Computed values

DD-PBE0 on HSE06 geometries run on baddeleyite (ZrO₂), Sc-Ta pair (Sc_Zr–Ta_Zr), charge -1, spin 1/2, about C1 symmetry, nucleus: Zr with 7 O at 2.06 to 2.26 Å, 3.47 Å from the atom with the most spin (remark: not checked against measurements) finished: quadrupole coupling eQVzz/h of ⁹¹Zr = -21.9 MHz